DFT results

- alpha-tin monoxide: r2SCAN+D3(BJ) total energy referenced to form 1 of the Cmce (formerly Cmca) structure -153.0 meV atom⁻¹